DFT results

Calculations on antipolar o-ZrO2 (Pbca) with 18.8% Tb cation substitution compensated by 4.69% vacancies on the O sublattice (stress-free, one quasi-random Zr26Tb6O61 cell) with DFT (PBEsol) (remark: not checked against measurements; the antipolar phase is strongly distorted; a more distorted form of the stress-free antipolar phase is lower) yield a min(apc, bpc, cpc) of 5.095 Å, a pseudocubic lattice parameter bpc, with apc ≤ bpc ≤ cpc of 5.153 Å and a longest cell edge in the pseudocubic setting of 5.250 Å. Calculations on Y-doped polar orthorhombic ZrO2 (Pca2₁) with Y on 12.5% of cation sites and charge-compensating vacancies on 3.12% of O sites (clamped to the polar phase's (001) plane at +2% biaxial strain, in its own lowest orientation, one quasi-random Zr28Y4O62 cell) with DFT (r2SCAN) (remark: not checked against measurements) yield a min(apc, bpc, cpc) of 5.058 Å, a pseudocubic lattice parameter bpc, with apc ≤ bpc ≤ cpc of 5.215 Å and a longest cell edge in the pseudocubic setting of 5.404 Å. With r2SCAN+rVV10, we obtain for ZrO2 in the centrosymmetric, antipolar orthorhombic Pbca structure (clamped to the polar phase's (101) plane at -2% biaxial strain, in its own lowest orientation) (remark: not checked against measurements) a min(apc, bpc, cpc) of 4.960 Å, a pseudocubic lattice parameter bpc, with apc ≤ bpc ≤ cpc of 5.069 Å and a longest cell edge in the pseudocubic setting of 5.254 Å. Calculations on the antipolar Pbca phase of HfO2 with 6.25% Sn substitution on the cation sublattice (clamped to the polar phase's (111) plane at 0% biaxial strain, in its own lowest orientation, one quasi-random Hf30Sn2O64 cell) with r2SCAN+rVV10 (remark: not checked against measurements) yield a min(apc, bpc, cpc) of 5.000 Å, a pseudocubic lattice parameter bpc, with apc ≤ bpc ≤ cpc of 5.049 Å and a longest cell edge in the pseudocubic setting of 5.224 Å. Calculations on S-for-anion substituted P42/nmc Hf0.5Zr0.5O2, 1.56% of the anion sites (stress-free, one quasi-random Hf16Zr16O63S cell) with DFT (PBEsol) (remark: not checked against measurements; the tetragonal cell has distorted in this method) yield a min(apc, bpc, cpc) of 5.090 Å, a pseudocubic lattice parameter bpc, with apc ≤ bpc ≤ cpc of 5.099 Å and a longest cell edge in the pseudocubic setting of 5.230 Å. Calculations on polar orthorhombic (Pca21) HfO2 with Ba on 6.25% of the cation sites and compensating vacancies on 3.12% of the O sites (clamped to the polar phase's (001) plane at -2% biaxial strain, in its own lowest orientation, one quasi-random Hf30Ba2O62 cell) with r2SCAN+rVV10 (remark: not checked against measurements) yield a min(apc, bpc, cpc) of 4.913 Å, a pseudocubic lattice parameter bpc, with apc ≤ bpc ≤ cpc of 5.173 Å and a longest cell edge in the pseudocubic setting of 5.297 Å. With DFT (PBEsol), we obtain for tetragonal (P42/nmc) Hf0.5Zr0.5O2 with N on 3.12% of the anion sites and compensating vacancies on 1.56% of the O sites (clamped to the polar phase's (111) plane at -2% biaxial strain, in its own lowest orientation, one quasi-random Hf16Zr16O61N2 cell) (remark: not checked against measurements) a min(apc, bpc, cpc) of 5.064 Å, a pseudocubic lattice parameter bpc, with apc ≤ bpc ≤ cpc of 5.074 Å and a longest cell edge in the pseudocubic setting of 5.137 Å. With DFT (PBEsol), we obtain for monoclinic (P21/c) Hf0.5Zr0.5O2 with La on 6.25% of the cation sites and H on 3.12% of the anion sites (stress-free, one quasi-random Hf15Zr15La2O62H2 cell) (remark: not checked against measurements) a min(apc, bpc, cpc) of 5.141 Å, a pseudocubic lattice parameter bpc, with apc ≤ bpc ≤ cpc of 5.223 Å and a longest cell edge in the pseudocubic setting of 5.296 Å.